ωB97X-D3(BJ) gives the product complex of the gas-phase silylation Ta((CH3)3CN)(N(CH3)2)3 + SiHCl3 → Ta((CH3)3CN)(N(CH3)2)2(SiCl3) + HN(CH3)2 (spin multiplicity 1) a Ta–N distance (bond broken in the reaction) of 2.36 Å, a MBO(Ta–N) for the bond broken during the reaction of 0.40, a H–Si distance (bond broken in the reaction) of 2.79 Å, a MBO(H–Si) for the bond broken during the reaction of 0.00, a distance between the Ta and Si atoms that become bonded in the reaction of 2.64 Å and a Mayer bond index of the Ta-Si bond that the reaction creates of 0.84. r²SCAN+rVV10//rev-vdW-DF2 predicts that conversion of surface-bound cyclo[C(CH2CH3)(O)CHCCHCH] to cyclo[C(CH2CH3)(O)CHCCCH] by O adatoms, with OH* as co-product, on Ir(100) (remark: the same calculation in rev-vdW-DF2 missed its lab check) has an Ea relative to separately adsorbed reactants of 1.24 eV. rev-vdW-DF2 predicts that H_ad on the Si-terminated Mo3Si(110) slab already carrying 11.8 N adatoms per nm² (A = 1.35 nm²) (remark: the surface itself rearranges; the layer rearranges into a higher form than its reference, and a lower one may exist; the layer has a lower arrangement that the search missed; may include a further rebuilding of the surface) has a q_ads (Bader) of -0.65 e, a ΔWF on adsorption of -0.02 eV and a maximum harmonic vibrational wavenumber of the adsorbate of 2140 cm-1. r²SCAN+rVV10 predicts that a neutral Bi atom on Si's site in clean Si(001)-(2×1) under −3.0% biaxial strain (surface supercell of 2.22 nm²) has a mean Bi-host bond distance (Bi in the 6th atomic layer) of 2.59 Å and an average Bi–host bond length, ninth atomic layer of 2.59 Å.